Simulation summary

bare amorphous InGaZnO4, Al atom (in CH3Al; bonded to C, and to 2 O of the surface) of the adsorbed product of the step AlMe2* → AlMe* + Me* (earlier: AlMe3 monomer dissociates at its bond to Me), coverage 0.86 per nm² by r2SCAN ΔSCF on r2SCAN+rVV10 geometries (remark: its lab check passed, but had no case like this; one small patch, and a learned potential made the glass; its calibration, in a metal, may not carry over; the product may have lower forms) => Al 2p3/2 BE (vs. E_vac of the adsorbate-free surface, one-point calibration to experiment) 79.54 eV
the reaction SiH2* → SiH* + H* on Ru(10-11) by r2SCAN+rVV10//rev-vdW-DF2 (remark: the same calculation in rev-vdW-DF2 missed its lab check) => ETS − EIS, with the adsorbed reactant as initial state 0.06 eV
amorphous SiO₂ with 4.1 OH/nm², band of the bend of CH bonded to two C and Hf (mixed with the C-C stretch of CH bonded to two C and Hf; the 3rd highest in wavenumber of 5 such; 2 modes per cell) at the reacting site before the step O-H* + O-Hf(C5H5)(NMe2)2* → (O)2Hf(C5H5)(NMe2)* + HNMe2 (earlier: HfCp(NMe2)3 binds at O-H and loses NMe2 as HNMe2), 1.5 nm² per periodic cell by rev-vdW-DF2 (remark: such values missed their lab check in r2SCAN+rVV10; one small patch, and a learned potential made the glass) => mean harmonic wavenumber weighted by IR intensity 1008 cm^-1
the gas-phase dissociation NMe2Pr → (CH3)2NCH2CH2 + CH3, parent molecule: N,N-dimethylpropylamine by PBE0-D3(BJ)//ωB97X-D3(BJ) (remark: not checked against measurements) => bond dissociation energy (BDE) at 0 K 3.67 eV
beta-Si₃N₄, vacancy–Ge complex (V_N–Ge_Si), 3-fold Si-coordinated N site, mean distance 1.74 Å, total magnetic moment 0 μB for q = +1 and 1 μB for q = 0, metastable configuration for q = 0 by HISS (remark: such barriers missed their lab check, and real ones can be far lower) => classical barrier for electron capture at charge state +1 (configuration-coordinate diagram) 0.95 eV, Marcus-theory energy barrier to electron capture, initial charge +1 0.80 eV
H_O in orthorhombic Hf₀.₅Zr₀.₅O₂ between TiN(111) electrodes with 5.6 extra O per nm², 1.9 Å from the terminating plane of the electrode at interface 1, local bonding 2 Hf + 3 Ti, density per area 6.3×10¹³ cm⁻² by HSE06 hybrid DFT (remark: one site in one model; run without spin; only its sign was checked against measurements) => change in n-type Schottky barrier height, ΔSBH_n (positive with rising EWF) 0.17 eV
wurtzite AlN with Mg on 25% of the cation sites and Hf on 25% of the cation sites, with the dopants confined to every second basal plane, stress-free, Al24Mg12Hf12N48 cell, single domain by GGA-PBEsol (remark: not checked against measurements) => e33 2.18 C/m2, e31 -0.56 C/m2, e15 -0.36 C/m2, piezoelectric stress constant e31,f of a clamped thin film -1.99 C/m2
Zr4Al3 (space group P6/mmm), Al vacancy by RPBE + transition-state theory with r2SCAN vibrations (remark: the same calculation in r2SCAN missed its lab check on diffusion in compounds; a lower path may exist) => log10(D_defect,c / cm² s⁻¹) at 300 °C -52.3
intermetallic RhAl (111) surface (space group No. 221), outer planes as cut: Rh/Al/Rh/Al at depths of 0.0/0.9/1.7/2.6 Å by optB88-vdW//rev-vdW-DF2 (remark: not checked against measurements) => vacuum work function 4.92 eV
hexagonal BN, Ti interstitial (Tiᵢ) by r2SCAN+rVV10 => Q_Bader(Ti), q = +2 1.57 e, Q_Bader(Ti), q = +1 1.18 e, Q_Bader(Ti), q = 0 1.05 e, Q_Bader(Ti), q = -1 0.94 e
corundum (Al₂O₃), C–C complex (C_O–C_Al), charge +3, atom: C with 3 O at 1.38 to 1.52 Å and 1 C at 1.49 Å, part of the defect by r2SCAN ΔSCF (remark: such values missed their lab check; less sure, as charge may have moved towards the hole) => ΔEB(C 1s) relative to C_Al (q = +1) -0.74 eV, final-state screening term in ΔEB(C 1s) relative to C_Al(q = +1) -0.03 eV
amorphous In-Ga-Zn-O (In:Ga:Zn = 2:1:1), O atom (bonded to 2 In and 2 Ga; 3.16 Å from the defect) at an O vacancy (charge +2; the missing O was bonded to 2 In, 1 Ga and 1 Zn; nearest metals In at 2.1 Å, Zn at 2.4 Å, Ga at 2.4 Å, In at 2.7 Å and In at 3.5 Å) by r2SCAN meta-GGA (remark: such values missed their lab check; a learned potential made the glass; the structure isn't a minimum in HSE06) => C_Q(¹⁷O) 2.72 MHz, EFG asymmetry parameter η 0.77